Calculated properties

## H:Si(110) with one H per top Si atom vs a-SiO₂ (4.1 OH nm⁻²), initial uptake of tetrakis(ethylmethylamido)hafnium with no inhibitor, at 10 Pa precursor
transition-state theory on optB88-vdW//r2SCAN+rVV10 (no better than guessing on published processes) results
remark: r2SCAN+rVV10 missed its lab check on sticking probabilities; first steps on ideal surfaces, not a film's selectivity; one patch of a glass that a learned potential made; the slab has a lower form; this approach missed its lab check on selectivity; uptake on H-terminated Si(110) may be too high; uptake on SiO2 may be too high
log10 of the uptake rate on H-terminated Si(110) over that on SiO2 (150 °C): -4.7
log10 of the uptake rate on H-terminated Si(110) over that on SiO2 (250 °C): -5.1
log10 of the uptake rate on H-terminated Si(110) over that on SiO2 (350 °C): -5.3